Calculated properties

WC/HfO₂ (2.3 nm)/SiO₂ (0.7 nm) with 3 N in the oxygen plane was studied in Tsu-Esaki tunnelling with the PBEsol/HSE06 barrier and PBEsol band mass, where its log10 of the gate leakage current density equals -5.30 A/cm².
TiN on 1.8 nm HfO2 and 0.7 nm SiO2, cap plane with 1 Al and 2 Zr, oxygen plane with 3 vacant, contact plane with 4 vacant was studied in Tsu-Esaki tunnelling with the PBEsol/HSE06 barrier and PBEsol band mass, where its log10 of the gate leakage current density equals -3.94 A/cm².